Computed values

Q: What does rev-vdW-DF2 give for the point defect V_B^0 (site 3 of 3) in AlB3N4 in Pm (supercell size: 32 atoms) (remark: doubtful: the moment doesn't fit the electron count, so bands are partly filled on this k-mesh)?
A: The net spin magnetisation per cell is 1.384 μ_B and the largest single-site spin moment (m_max) is 0.374 μ_B.

Task: estimate the r2SCAN+rVV10 result for TiGeO4 in Cmmm.
Answer: calculated direct band gap 1.650 eV

Q: What does SevenNet-l3i5 (machine-learned potential) give for Mn2LiNaS4 in Pmm2 (remark: not the ground state)?
A: The ΔEf is -0.81 eV/atom.

Q: What does optB88-vdW give for a (10-10) surface slab of GaAl5N6 (approximately 9 Å in thickness, {11-20}-oriented in the parent hexagonal frame, indium in place of the outermost aluminum)?
A: The ionization energy is 5.41 eV.

Q: What does vdW-DF-cx give for rutile-type chromium(IV) oxide?
A: The magnetic moment is 0.67 μB/atom.
When it is measured, the saturation moment per atom is 0.69 μB (0 K).

Task: estimate the r²SCAN result for the (100) surface of Pd2LaSb2 in P4/nmm (9.4-Å-thick slab) (remark: doubtful: it includes the strain energy of another functional's geometry).
Answer: surface energy 0.82 J m-2

Q: What does r²SCAN give for the point defect H_i^0 in nickel(II) metaphosphate in P-31m (supercell size: 27 atoms) (remark: not the ground state)?
A: The net spin magnetisation per cell is 5 μ_B and the largest single-site spin moment (m_max) is 1.534 μ_B.

Task: estimate the optB88-vdW result for the (111) surface of La3Mg in Pm-3m (14.5 Å film) (remark: doubtful).
Answer: average DOS within approximately ±0.2 eV of the Fermi level 1.343 states/eV per atom

Task: estimate the r²SCAN result for NaCl-type mercury(II) telluride.
Answer: average DOS within approximately ±0.4 eV of the Fermi level 0.485 states/eV per atom

Q: What does SCAN give for the point defect V_Pt^0 in platinum digermanide in Pnnm (supercell size: 24 atoms)?
A: The average DOS within approximately ±0.4 eV of the Fermi level is 0.370 states/eV per atom.

Q: What does PBE give for a free-standing 2D crystal of ZrHfSe2Te2 in Pm (2-layer-thick film)?
A: The average DOS within approximately ±0.2 eV of the Fermi level is 0.208 states/eV per atom.

Task: estimate the PBEsol result for L12 AlZr3.
Answer: ΔEf -0.32 eV/atom